First-principles data

| crystal | space group | system | functional | result |
|---|---|---|---|---|
| tetragonal Nb₅WCo₄ | P4/mmm | +1.5% axial strain along [001] at fixed cross-section | SOGGA | calculated energy gap 0.00 eV |
| Hf2VS5Te | P3m1 | - | rVV10 | atomic volume 22.4 Å³/atom |